Zr6MnBi2 [P-62m] was studied in PBEsol, where its volume equals 21 Å^3/atom.

Within PET-OMat-S (machine-learned potential), CuCd2GaTe3S [Cm] is found to have an aggregate shear-wave velocity V_S of 1.830 km s⁻¹ and a Debye temperature from elastic constants of 197.6 K.